DFT results

At the PBEsol+D3 level, BeZnTeS (space group No. 8) (remark: doubtful: it includes the strain energy of another functional's geometry) shows an E_form of -0.59 eV per atom.

At the r²SCAN level, ordered MoP1.5As0.5 (010) (space group No. 8) (7.9 Å thin film) shows a DOS near EF (about ±0.2 eV) of 0.697 states/eV per atom.

At the HLE17 level, Ti4C3As (space group No. 194) shows a DOS near EF (about ±0.4 eV) of 0.392 states/eV per atom.

At the PBEsol level, AuCoO2 (11-20) (space group No. 166) (10.0 Å thin film) (remark: doubtful) shows a surface energy per unit area of 1.46 J/m2.

According to PBEsol, RuRh4 (space group No. 12) has a DOS near EF (about ±0.4 eV) of 1.190 states/eV per atom.

According to PET-OMAD-S (machine-learned potential), Y2Pt2Bi (space group P4/mbm) (remark: without LO-TO splitting) has a maximum zone-center phonon frequency (no LO-TO splitting) of 183 cm⁻¹.

At the HISS level, CuBiS2 (100) (space group No. 43) (7.6 Å thin film) shows an electron affinity χ of 3.09 eV.

According to HSE06, RuNi2Cu (space group P-6m2) has a DOS near EF (about ±0.2 eV) of 0.579 states/eV per atom and a mean carrier speed at the Fermi energy of 5.629 10⁵ m/s.

At the HISS level, a (110)-oriented film of Co2PtAl3 (slab thickness of about 8 Å, indexed in the ordered cell, Al atoms nearest the surface replaced with Ru) (remark: doubtful) shows an E_vac − EF of 4.92 eV.

According to PBEsol, a neutral Y antisite on the In site (YIn) in Y5InAl2 (space group No. 69) (simulation box of 32 atoms) has a DOS near EF (about ±0.4 eV) of 1.264 states/eV per atom.

At the r²SCAN level, Ni3InBi (11-20) (space group No. 187) (6.4 Å thin film) shows a DOS near EF (about ±0.2 eV) of 0.837 states/eV per atom.

According to r²SCAN, Sr2SbBr (101) (space group No. 141) (17.5 Å thin film) has a surface energy per unit area of 0.41 J/m2.

At the r2SCAN+SOC level, Ca4Ir4Ga2SiGe (space group I4mm) shows a V/N of 20.5 Å^3/atom.

At the PBEsol+DMFT level, the (010) surface of CrIr2Rh (space group Ama2) (9.3 Å film) shows a highest long-lived on-site d-electron moment in the paramagnetic (PM) phase of 2.312 μB and a largest instantaneous d-electron local moment of 2.983 μB.

At the LDA level, ordered Cs0.5Li0.5Br (space group No. 71) shows a V/N of 30.9 Å^3/atom.

At the BEEF-vdW level, a (001)-oriented film of TaPt2 (thickness: approx. 10 Å) shows an E_vac − EF of 5.11 eV.

According to AM05, Ge2TiSiO8 (space group Pmmm) (remark: doubtful: it includes the strain energy of another functional's geometry) has an E_form of -2.23 eV per atom.

According to PBEsol, Ba3LaO4 (110) (space group No. 31) (11.5 Å thin film) has a surface energy per unit area of 0.29 J/m2.

According to PBEsol, Ag6NiRh2Au3 (space group No. 65) has a calculated Eg of 0.00 eV.

At the r²SCAN level, ordered In0.75Al0.25Sb0.25As0.75 (space group No. 38) shows a V/N of 28.6 Å^3/atom.

At the PBEsol level, a neutral Li vacancy (site 1 of 2) in Li2TlAlSe4 (space group I-4) (32-atom cell) (remark: doubtful: the moment doesn't fit the electron count, so bands are partly filled on this k-mesh) shows a net spin magnetisation per cell of 0.853 μB and a largest atomic spin magnetic moment of 0.094 μB.

According to HISS, ordered BaS0.2Se0.8 (100) (space group No. 71) (9.2 Å thin film) (remark: doubtful: it includes the strain energy of another functional's geometry) has a surface energy per unit area of 0.66 J/m2.

At the r2SCAN+SOC level, MgCu2SiSe3Te (010) (space group No. 8) (4.1 Å thin film) shows an ionization potential of 5.62 eV.

At the WC level, a La-on-Ba substitution (LaBa) in Ba2Ag3Sn5 (space group No. 21) (1/6 substitution) shows a DOS near EF (about ±0.4 eV) of 0.405 states/eV per atom.

According to HSE06, ZnSeF (100) (space group No. 5) (6.8 Å thin film) has a surface energy per unit area of 0.15 J/m2.

At the r2SCAN+D3(BJ) level, a Se-on-Te substitution (SeTe) in ZrOTe (space group No. 129) (1/8 substitution) shows a substitution energy of -0.75 eV.

At the rMS-RPBEl level, a Bi-on-Mg substitution (BiMg) in MgY2Te4 (space group No. 141) (1/4 substitution) (remark: doubtful: it includes the strain energy of another functional's geometry) shows a substitution energy of 2.58 eV.

According to r²SCAN, Sn2Se3 (space group No. 167) has a V/N of 27.8 Å^3/atom.

At the LDA level, Cs2SiH6 (110) (space group No. 225) (11.8 Å thin film) shows an ionization potential of 4.33 eV.

At the PBEsol level, Ti3V2Al (space group No. 65) shows a DOS near EF (about ±0.4 eV) of 1.545 states/eV per atom, a Hill-averaged shear modulus GH of 35.89 GPa, an isotropic Young's modulus in the Voigt–Reuss–Hill (VRH) scheme of 98.96 GPa, a Γ-point frequency of the computational cell's topmost phonon branch of 349.2 cm⁻¹, a Poisson's ratio (Voigt–Reuss–Hill average) of 0.379 and an aggregate compressional wave velocity VP of 6.056 km s⁻¹.

At the optPBE-vdW level, the (110) surface of Sc3RuPt2 (space group P4/mmm) (9.3 Å film) shows an E_vac − EF of 4.06 eV.

At the PBEsol level, Fe2Nb2O7 (space group No. 12) shows a V/N of 13.1 Å^3/atom.